Simulation summary

Within r2SCAN+D4, WOBr2Cl2 [C2/m] is found to have a net magnetic moment μ of 0.00 μB/atom.
Within rev-vdW-DF2, CdI2-type TiBr2 [P-3m1] is found to have a D_calc of 4.71 g cm⁻³ and a total density of states (TDOS) at EF of 0.67 per eV per atom. Measurements on TiBr2 (P-3m1) find a density of 4.66 g/cm³ (CdI2 type, X-ray diffraction).